Ti diffusion in bulk hcp Ru by r2SCAN (remark: this method missed its lab check) → relative energy of substitutional Ti, referenced to the most stable Ti state there 0.00 eV, energy of the Ti_Ru–V_Ru pair relative to the most stable Ti state there 2.77 eV
volume diffusion of Ti in BCC W by RPBE (remark: the same calculation in r2SCAN missed its lab check) → relative energy of substitutional Ti, referenced to the most stable Ti state there 0.00 eV, energy of the Ti_W–V_W pair relative to the most stable Ti state there 3.23 eV